With r²SCAN+U with independent particles and HSE06's gap, at 400 nm, we obtain for orthorhombic magnesium cobalt oxide (Mg2CoO3) (No. 71) (gap: HSE06, wavelength: 400, thickness: 500) a refractive index at 400 nm, if that lies below the direct gap of 1.90 and a birefringence at 400 nm, if that lies below the direct gap of 0.043.